Simulation summary

SrBaB12 [Fm-3m] | DFT-r2SCAN | Re εr at 633 nm wavelength: 12 | imaginary part of the relative permittivity at 633 nm: 0.63
Al2AuPd4Y [I4/mmm] | DFT-r2SCAN | Re εr at 633 nm wavelength: 1.4 | imaginary part of the relative permittivity at 633 nm: 17
Fe2TaHf [P4/mmm] | DFT-r2SCAN | Re εr at 633 nm wavelength: 6.8 | imaginary part of the relative permittivity at 633 nm: 25
AlTiRu2 [P4/mmm] | DFT-r2SCAN | Re εr at 633 nm wavelength: 18 | imaginary part of the relative permittivity at 633 nm: 16
InCoMn2C [P4/mmm] | DFT-r2SCAN | Re εr at 633 nm wavelength: 1.1 | imaginary part of the relative permittivity at 633 nm: 12
CaPt5As [R-3] | DFT-r2SCAN | Re εr at 633 nm wavelength: -1.7 | imaginary part of the relative permittivity at 633 nm: 25
Sn3CoFe2 [Cmmm] | DFT-r2SCAN | Re εr at 633 nm wavelength: -5.1 | imaginary part of the relative permittivity at 633 nm: 13
Sr2Mg15Ag2 [R-3m] | DFT-r2SCAN | Re εr at 633 nm wavelength: -20 | imaginary part of the relative permittivity at 633 nm: 15
Sn2AgMgCa [I-4m2] | DFT-r2SCAN | Re εr at 633 nm wavelength: 3.6 | imaginary part of the relative permittivity at 633 nm: 18
Ca2Ir3Al9 [Cmcm] | DFT-r2SCAN | Re εr at 633 nm wavelength: 3.8 | imaginary part of the relative permittivity at 633 nm: 7.0
Pt2Zn3 [C2/m] | DFT-r2SCAN | Re εr at 633 nm wavelength: -3.8 | imaginary part of the relative permittivity at 633 nm: 13
Cu3Pt3Ti2 [R32] | DFT-r2SCAN | Re εr at 633 nm wavelength: 8.3 | imaginary part of the relative permittivity at 633 nm: 25
HfMg4 [I4/mmm] | DFT-r2SCAN | Re εr at 633 nm wavelength: -11 | imaginary part of the relative permittivity at 633 nm: 27
ScAu4In [Cmmm] | DFT-r2SCAN | Re εr at 633 nm wavelength: 3.7 | imaginary part of the relative permittivity at 633 nm: 21
Ba3Cd2As4 [C2/m] | r2SCAN+rVV10 | Re εr at 633 nm wavelength: 16 | imaginary part of the relative permittivity at 633 nm: 4.3
GaPdCa [Pnma] | DFT-r2SCAN | Re εr at 633 nm wavelength: -9.3 | imaginary part of the relative permittivity at 633 nm: 12